First-principles data

Formula; Space group; System; Theory; Remark; Result
B-doped wurtzite AlN with B on 25% of cation sites, filling adjacent (0001) planes one after another; -; stress-free, Al36B12N48 cell; DFT (LDA); the same calculation in r2SCAN+rVV10 missed its lab check; "optical dielectric constant normal to the c-axis 4.58; high-frequency dielectric constant parallel to the c axis 4.65"
gallium monoarsenide (GaAs); F-43m; substitutional Ge solute on the As site at a coherent (111) twin boundary, a rotation twin, charge -1, relative to its site in the bulk on the polar fault's lower-energy side; PBEsol on rescaled r²SCAN geometries (VASP); "not checked against measurements; uncertain by about 0.005 eV from the potential step across the fault"; "site energy at 1.2 Å from the fault center toward the cation face (hexagonal stacking) 0.015 eV; site energy at 2.1 Å from the fault center toward the anion face (cubic stacking) 0.010 eV; site energy at 4.5 Å from the fault center toward the cation face (cubic stacking) 0.000 eV"
bare GaN(10-10); -; "surface Ga atom (bonded to 3 N, and to O of the adsorbate; 0.1 Å below the adsorbate-free surface's top heavy atom) beside reacted acetic acid (split into C2H3O2 (on Ga) and H (on N)), coverage 1.01 per nm²"; PBEsol ΔSCF on r²SCAN+rVV10 geometries; "its lab check passed, but had no case like this; its calibration, in a metal, may not carry over; other products may be lower"; BE(Ga 2p3/2) relative to E_vac of the surface prior to adsorption (single-line experimental calibration) 1122.29 eV
non-crystalline TiO2 with 4.1 surface OH groups per square nanometer; -; reaction Ru(EtCp)2 → Ru(EtCp)* + EtCp* (Ru(EtCp)2 = bis(ethylcyclopentadienyl)ruthenium), 1.46 nm² cell; optB88-vdW//r²SCAN+rVV10; "r2SCAN+rVV10 missed its lab check on barriers; a higher saddle may lie on the way; one patch of a glass that a learned potential made; the saddle covers only part of the step; the saddle may be that of another motion"; "activation barrier relative to the adsorbed state 3.03 eV; transition-state energy referenced to the reactants at infinite separation 1.59 eV"
IGZO (ZnInGaO4); R3m; Au substitutional on In (Au_In), ordered model, charge +2, no free-carrier scattering, 1e20 defects/cm³, averaged over directions; r²SCAN + T-matrix and Boltzmann transport; "this method missed its lab check on dopants that give free carriers; the change in the bonds probably reaches beyond the atoms calculated; the real, disordered material conducts heat much less well"; lattice thermal conductivity κL at 300 K in the mass-only approximation for defect scattering 22.3 W/m·K
Al-doped polar orthorhombic (Pca2_1) Hf0.5Zr0.5O2 with Al on 6.25% of cation sites, compensating vacancies on 1.56% and uncompensated vacancies on 1.56% of the O sites; -; stress-free, one quasi-random Hf15Zr15Al2O62 cell, single domain, axis 1 the long one and 3 along the polarization as counted from fluorite; DFT (r2SCAN); not checked against measurements; "elastic modulus C44 73 GPa; elastic modulus C55 58 GPa; elastic modulus C66 102 GPa"
Mo(110), with half a layer of O in threefold hollows (2×1); -; O atom (bonded to C) of intact adsorbed CO, coverage 0.89 per nm²; r²SCAN ΔSCF on r²SCAN+rVV10 geometries; -; O 1s core-level binding energy relative to EF (calibrated against one experimental peak) 531.36 eV
otherwise H-covered 4H-SiC(000-1); -; reaction H(g) + CH3* → CH2* + H2(g) (abstraction by a radical) at a surface C atom, a neighbouring C bears H, 0.98 nm² cell; transition-state theory on ωB97M-V//r²SCAN+rVV10; r2SCAN+rVV10 missed its lab check on barriers; "log₁₀ of the rate of crossing the barrier from the gas, per free site, in s⁻¹, at p = 1 Torr and T = 1100 °C 4.2; log₁₀ of the rate of crossing the barrier from the gas, per free site, in s⁻¹, at p = 1 Torr and T = 1350 °C 4.4; log₁₀ of the rate of crossing the barrier from the gas, per free site, in s⁻¹, at p = 1 Torr and T = 1600 °C 4.6"
an O vacancy in amorphous In-Ga-Zn oxide (In:Ga:Zn = 1:2:1); -; 171-atom sample no. 2, Fermi level at the conduction band minimum, against ½O2; HISS; "a learned potential made the glass; not checked against measurements"; formation energy E^f[X^q] of the lowest-energy site, q = 0 2.88 eV
decomposition of SiFI* into SiI* and F* over Si/Ti-terminated TiSi2(131) in the C54 phase (lattice constants ordered a < b < c); -; -; optB88-vdW//rev-vdW-DF2; "not checked against measurements; the surface itself rearranges"; ΔEr (each adsorbed species calculated separately) -0.03 eV
interstitial vanadium inside the layer in free-standing monolayer 2H-WSe2; -; -; hybrid DFT (HSE06); "the same atoms are lower as another defect; such sites, shapes and spins missed their lab check"; "net spin magnetic moment (q = -1) 0.0 μB; V–Se bond length to the nearest neighbor (q = -1) 2.43 Å; Bader charge of the V atom in charge state -1 1.06 e"
NH3(ads) → NH2(ads) + H(ads) on Ir(111) at a NH precoverage of 5.8 nm⁻²; -; 1.03 nm² cell; harmonic transition-state theory on optB88-vdW//rev-vdW-DF2; the same calculation in rev-vdW-DF2 missed its lab check on clean surfaces' barriers; "lg(k_fwd/s⁻¹) at 200 °C 3.2; lg(k_fwd/s⁻¹) at 300 °C 4.8; lg(k_fwd/s⁻¹) at 400 °C 6.0; log10 kb (s⁻¹ per site, unit coverages) at 300 °C 7.9; common logarithm of the reaction probability per surface collision from the gas phase at 300 °C, layer blocking not included -6.4"